Simulation summary

r2SCAN meta-GGA run on KAlTe2 in P42/m, -1.5% biaxial strain in the (001) plane finished: hole eff. mass (directional harmonic avg.) = 0.902 m_0, total energy per atom referenced to zero strain = 1.023 meV/atom, avg. in-plane stress (+ = tension) = -0.217 GPa
HSE06 hybrid DFT run on Pb₃Ge₅Se₂Te₆ in Cm finished: theoretical E_g = 0.77 eV
r2SCAN meta-GGA run on BaHg2BiSb in P21/m finished: volumetric mass density = 8.920 g/cm^3, ⟨d_NN⟩ = 3.056 Å, lattice constant a = 5.650 Å, unit-cell edge length b = 4.894 Å, lattice constant c = 11.73 Å, angle β between the conventional lattice vectors a and c = 93.75 degrees
r2SCAN meta-GGA run on Ni₂PtCo₃ in P2/m, +2.25% uniaxial strain along [010] finished: V/N = 11.8 Å3/atom
HSE06 hybrid DFT run on Ga₇As₆Sb in R3m, +3% biaxial strain in the (0001) plane finished: theoretical E_g = 0.32 eV
r2SCAN+D3(BJ) run on elemental sulfur in P3₂21, at 1.5 GPa finished: electron band mass = 0.54 m_0
PBEsol+DMFT run on SnAl₂Fe₃ in P-3m1 finished: largest paramagnetic-state d-shell local moment at long times = 0.458 μB, maximum instantaneous local moment of a d shell = 1.700 μB, quasiparticle mass enhancement = 1.568
revTPSS run on AlBiO₃ in Pcca finished: theoretical direct gap E_g,dir = 2.401 eV
r2SCAN meta-GGA run on Zr5Sb4 in P63/mcm, -2% biaxial strain in the (11-20) plane finished: V/N = 21.8 Å3/atom
PET-OMat-S (machine-learned potential) run on Pt₃YbB₂ in P6/mmm finished: stiffness matrix element C44 = 51.89 GPa, Poisson's ratio from the Hill-averaged bulk and shear moduli = 0.326, longitudinal wave velocity of the polycrystalline aggregate = 4.565 km/s, transverse acoustic velocity v_T in polycrystalline form = 2.321 km/s, Debye temperature from elastic constants = 321.0 K
OFR2 run on NiRh₄Mo₃ in Cmm2 finished: theoretical E_g = 0.00 eV
rVV10 run on WHfS₂Se₂ in P-3m1 finished: stiffness matrix element C33 = 51.74 GPa, stiffness matrix element C44 = 15.47 GPa, Poisson's ratio from the Hill-averaged bulk and shear moduli = 0.217
SevenNet-0 (machine-learned potential) run on Ba4NiSbO8 in Cmmm finished: V/N = 16.5 Å3/atom
DFT-LDA run on PbCd2SeTe2 in P3m1, at 0.5 GPa (remark: doubtful: the result may owe much to the strain of another method's geometry) finished: theoretical direct gap E_g,dir = 0.225 eV
HSE06 hybrid DFT run on Re₂LaB₂ in I4/mmm (remark: doubtful: it includes the strain energy of another functional's geometry) finished: formation enthalpy = -0.26 eV atom⁻¹
PET-OMAD-S (machine-learned potential) run on HfNi2Si2 in I4/mmm finished: V/N = 13.3 Å3/atom